formula & case & functional & remark & result \\
\hline
α-cristobalite SiO2(101) with 4.9 single silanols per nm² & band of the bend of OH bonded to Hf and Si (one mode per cell) at the reacting site after the step O-HfCl3* + glycol → O-HfCl2(OCH2CH2OH)* + HCl (earlier: HfCl4 binds at O-H and loses Cl as HCl), 1.6 nm² cell & rev-vdW-DF2 & not checked against measurements; the product may have lower forms & absolute IR intensity A per cell (E-field perpendicular to the surface) 260 km/mol \\
Si(100)-(2×1)-H phase with all dimers doubly occupied as H–Si–Si–H & band of the symmetric Ru-C stretch of CH bonded to two C and Ru (mixed with the motion of the slab's own bonds; one mode per cell) at the reacting site after the step Si-H* + Ru(EtCp)(dmpd) → Si-Ru(EtCp)* + Hdmpd (dmpd = 2,4-dimethylpentadienyl), A$_{cell}$ = 1.2 nm² & DFT (PBEsol) & not checked against measurements; the product may have lower forms; less sure, as it couples to atoms that were held; rough, from few k-points & integrated IR absorption intensity per cell, summed over both in-plane polarisations 19 km/mol \\